Calculated properties

When Pt2Mo-type MoNi₂ is calculated with r2SCAN, the average vacancy-set energy is 2.05 eV.
We ran PBEsol on the tetragonal Ti₅Si₄ (211) surface (P4₁2₁2) and found that its E_surf is 2.32 J m-2.